First-principles data

Within CCSD(T) at the basis limit, H₃Si-SiH₃ bond activation by insertion of Al(SH) is found to have an energy of the insertion transition state relative to the free reactants of 110.43 kJ mol⁻¹, an E(products) − E(reactants) of -93.65 kJ mol⁻¹ and a singlet–triplet separation of the inserting reagent of 232.27 kJ mol⁻¹. Within CCSD(T) (PySCF, basis: cc-pV(T+d)Z), H₃Si-OH bond activation by insertion of AlF is found to have an energy of the insertion transition state relative to the free reactants of 53.64 kJ mol⁻¹.